DFT results

According to r²SCAN with HSE06 band edges, the TaB/AlN (10-10) interface (remark: this method failed its lab check) has an electron barrier height of 2.59 eV and a hole barrier height of 3.02 eV.
At the r²SCAN+rVV10 level, a film of P6<sub>3</sub>/mmc Dy (10-10) on R-3m SmSI (0001) (remark: this method failed a lab check: work of separation) shows an ideal work of separation (W<sub>sep</sub>) of 0.49 J/m².
According to r²SCAN with HSE06 band edges, crystalline Nb<sub>3</sub>TiN<sub>4</sub>/amorphous HfSiO<sub>4</sub> (remark: a learned potential made the glass; doubtful) has a hole barrier height of 4.677 eV.
Experimentally, Nb on GaN has a Schottky barrier for electrons of 0.63 eV (n-type, ideality factor 1.5). According to r²SCAN+rVV10 with HSE06 band edges, Nb (110) in contact with wurtzite-structured GaN (11−20) has an electron barrier height of 0.83 eV.
At the r²SCAN with HSE06 band edges level, the ErS/3C-SiC (110) interface (remark: this method failed its lab check; 4f levels left out) shows an electron barrier height of 0.66 eV and a hole barrier height of 1.56 eV.
According to HSE06 with spin–orbit coupling, Si<sub>1−x</sub>Ge<sub>x</sub> (x = 0.40625)/Si<sub>1−x</sub>Ge<sub>x</sub> (x = 0.1875), coherently strained to (001)-oriented Si<sub>0.5</sub>Ge<sub>0.5</sub> has an electron barrier from the first layer into the second layer of -0.195 eV, a hole barrier from the first layer into the second layer of 0.120 eV, a calculated band gap of the first layer of 0.924 eV and a calculated band gap of the second layer of 0.849 eV.
At the r²SCAN+rVV10 with HSE06 band edges level, Fm-3m LaN (100) deposited on R-3m KSmS<sub>2</sub> (10-14) (remark: 4f levels left out) shows a hole barrier from the film into the substrate of 0.77 eV and an electron barrier from the substrate into the film of -1.68 eV.
According to r²SCAN with hybrid band edges, amorphous Al<sub>0.9</sub>Ga<sub>0.1</sub>O<sub>0.91</sub>N<sub>0.39</sub> deposited on GaN (remark: a learned potential made the glass; this method failed a lab check: barrier for electrons) has an electron barrier height of 1.869 eV.